Calculated properties

At the RPBE on rescaled r²SCAN geometries level, cleavage through a sheet of Be on Ru sites in the (0001) plane of Ru (P63/mmc) (3.95 Be per nm² or 1 per 4 primitive cells of the plane, neutral cell, cut between atomic planes 2.13 Å apart) (remark: the same calculation in r2SCAN missed its lab check) shows an E_seg per Be atom (bulk → relaxed cleavage surface, negative values weaken cohesion) of -0.69 eV and a relative change in relaxed work of separation with respect to the pure crystal of -8.8 %.